r2SCAN meta-GGA predicts that a H(i)-F(O) pair in wurtzite beryllium monoxide (charge 0, Cs symmetry, local vibrational mode: the highest of 3, an asymmetric Be-H-Be stretch) (remark: rough, as the stretch pulls hard on its neighbours) has a harmonic vibrational frequency of 2440 cm^-1 and a harmonic frequency with the defect's H replaced by D of 1756 cm^-1.
RPBE at r2SCAN's lattice predicts that C on Al's site next to C on Al's site in alpha-Al2O3 (R-3c) (charge +4, Ci symmetry, local vibrational mode: the highest of 6, shared by the defect's C and C) (remark: its lab check passed, but had no case like this) has a harmonic vibrational frequency of 1470 cm^-1.
rev-vdW-DF2 gives the band of the rock of CH3 bonded to Si (mixed with the antisymmetric Si-C stretch of CH3 bonded to Si; the 2nd highest in wavenumber of 3 such; 2 modes per cell) at the reacting site after the step Hf-O-H* + SiMe3(NMe2) → Hf-O-SiMe3* + HNMe2 (earlier: HfCl4 binds at O-H and loses Cl as HCl, then H2O replaces the grafted group's Cl with OH, releasing HCl (three times)) on α-cristobalite SiO2(101) surface with 4.9 single silanol groups per nm² (1.6 nm² per periodic cell) (remark: such values missed their lab check in r2SCAN+rVV10; another conformer than in r2SCAN+rVV10; the product may have lower forms) an intensity-weighted band centre (harmonic) of 745 cm^-1.
RPBE at r2SCAN's lattice predicts that a B(Ga)-As(N) pair in wurtzite gallium mononitride (P6_3mc) (charge +2, C1 symmetry, local vibrational mode: the highest of 8) has a harmonic vibrational frequency of 942 cm^-1.
r2SCAN meta-GGA predicts that a S(O)-Ca(Hf) pair in monoclinic hafnium(IV) oxide (charge +4, at a 3-fold site of O, C1 symmetry, local vibrational mode: the highest of 3, mainly a stretch of O-S) (remark: its lab check passed, but had no case like this; the structure may be metastable in r2SCAN) has a harmonic vibrational frequency of 919 cm^-1, a harmonic vibrational wavenumber after ³²S → ³⁴S isotopic substitution at the S atom of the defect of 910 cm^-1 and a harmonic wavenumber after ¹⁶O → ¹⁸O isotopic substitution of one oxygen atom 1.55 Å from the defect's sulfur of 894 cm^-1.
RPBE at r2SCAN's lattice gives a H(i)-Te(P) pair in cubic gallium monophosphide (charge 0, C3v symmetry, local vibrational mode: the 2nd highest of 2, a bend or wag of H across its bond to Ga, 2-fold degenerate) (remark: the cell may be too small) an ω_harm (64-site cell, 1 k-point) of 813 cm^-1.
r2SCAN meta-GGA predicts that a C(Si)-C(Si) pair in 3C-carborundum (3C polytype, charge +1, Cs symmetry, local vibrational mode: the 5th highest of 5, mainly a stretch of C-C, in a phonon gap) (remark: its lab check passed, but had no case like this) has a harmonic vibrational frequency of 666 cm^-1 and a harmonic vibrational frequency with carbon-13 substituted for both of the defect's carbon-12 atoms of 664 cm^-1.
r2SCAN+rVV10 gives the band of the symmetric C-H stretch of CH3 bonded to N (one mode per cell) at the reacting site after the step SiMe3(NMe2) → SiMe3* + NMe2* on pristine (0001) face of beta-Si3N4 (1.5 nm² per periodic cell) (remark: such values missed their lab check in r2SCAN+rVV10; the product may have lower forms) a harmonic frequency of 2976 cm^-1, an anharmonicity-corrected wavenumber (Morse model) of 2841 cm^-1 and a harmonic frequency with H replaced by D of 2141 cm^-1.
r2SCAN meta-GGA gives a Si(Ge)-B(Ge) pair in diamond-cubic germanium (at the measured lattice, charge -1, C3v symmetry, local vibrational mode: the 3rd highest of 4, 2-fold degenerate) a harmonic vibrational frequency of 357 cm^-1, an ω_harm (64-site cell, 1 k-point) of 349 cm^-1 and a wavenumber ν̃ in the harmonic approximation (Si-30 replacing Si-28 on the defect's Si site) of 348 cm^-1.
GGA-PBEsol predicts that the band of the Al-N stretch of N bonded to Al and two C (mixed with the symmetric N-C stretch of CH3 bonded to N; one mode per cell) at the reacting site after the step SiMe3(NMe2) → SiMe3* + NMe2* on bare aluminum (111) substrate (1.1 nm² per periodic cell) (remark: such values missed their lab check in r2SCAN+rVV10; the product may have lower forms) has a harmonic frequency of 559 cm^-1.
r2SCAN meta-GGA predicts that a Zn(Ga)-Si(In) pair in CuAu-type InGaAs2 (In and Ga in alternate (001) planes (the real alloy is mostly random), charge 0, C1 symmetry, local vibrational mode: the 2nd highest of 3) has a harmonic vibrational frequency of 349 cm^-1, an ω_harm (64-site cell, 1 k-point) of 352 cm^-1 and a wavenumber ν̃ in the harmonic approximation (Si-30 replacing Si-28 on the defect's Si site) of 339 cm^-1.
r2SCAN meta-GGA gives C on As's site next to Si on B's site in cubic BAs (F-43m) (charge 0, C3v symmetry, local vibrational mode: the 9th highest of 9, shared by the defect's C and Si, in a phonon gap) (remark: its lab check passed, but had no case like this) a harmonic vibrational frequency of 384 cm^-1, a harmonic LVM frequency (defect carbon as ¹³C instead of ¹²C) of 381 cm^-1 and a wavenumber ν̃ in the harmonic approximation (Si-30 replacing Si-28 on the defect's Si site) of 377 cm^-1.
r2SCAN+rVV10 gives the band of the In-N stretch of N bonded to two C and In (mixed with the skeletal bend at N bonded to two C and In; one mode per cell) at the reacting site after the step SiMe3(NMe2) → SiMe3* + NMe2* on InAs(110) (bare) (1.6 nm² per periodic cell) (remark: the product may have lower forms) a harmonic frequency of 498 cm^-1 and a harmonic frequency with H replaced by D of 440 cm^-1.
rev-vdW-DF2 gives the band of the rock of CH3 bonded to Si (mixed with the antisymmetric Si-C stretch of CH3 bonded to Si; the 2nd highest in wavenumber of 3 such; 2 modes per cell) at the reacting site after the step SiMe3(NMe2) → SiMe3* + NMe2* on (2×1)-O on W(110), 0.5 ML, threefold hollow adsorption (1.1 nm² per periodic cell) (remark: such values missed their lab check in r2SCAN+rVV10; the product may have lower forms) an intensity-weighted band centre (harmonic) of 743 cm^-1.
rev-vdW-DF2 gives the band of the symmetric Mo-O stretch of O bonded to Mo and Ti (one mode per cell) at the reacting site after the step MoO2Cl* → MoO2* + Cl* (earlier: MoO2Cl2 dissociates at its bond to Cl) on pristine anatase TiO2(101) surface (1.2 nm² per periodic cell) (remark: such values missed their lab check in r2SCAN+rVV10; the product may have lower forms) a harmonic frequency of 820 cm^-1.
r2SCAN+rVV10 gives a loss peak (mostly the Si-H stretch of SiH2 bonded to three Ir; the higher in wavenumber of 2 such) in the infrared difference spectrum (after less before, reacting groups only, field normal to the surface, 20 cm-1 line width) of the step SiH3* → SiH2* + H* (earlier: SiH4 dissociates at its bond to H) on bare iridium (111) substrate (1.0 nm² per periodic cell) (remark: such values missed their lab check in r2SCAN+rVV10; one H had left the Si atom beforehand, which the equation doesn't show; the product may have lower forms) a harmonic frequency of 2170 cm^-1.